First-principles data

Fm-3m HoTe(100) on I-4 ZnIn2Te4(100), fit 3 was studied in r2SCAN+rVV10 (remark: this method failed a lab check: work of separation), where its W$_{sep}$ equals 0.463 J/m2.